Calculated properties

r²SCAN predicts that Cs6Na2Pb7Sb (space group P1) (close pair) has a minimum Sb–Sb separation of 4.413 Å.
r2SCAN+D3(BJ) gives In9Ga3SbSe11 (space group P3) (far pair) a minimum Sb–Sb separation of 6.216 Å.
rVV10 predicts that SbSe11Cl6 (space group P1) (close pair) has a minimum Sb–Sb separation of 3.076 Å.
rVV10 gives triclinic Ge$_{14}$Sb$_2$Se$_{19}$ (space group No. 1) (dopants close together) a minimum Sb–Sb separation of 2.998 Å.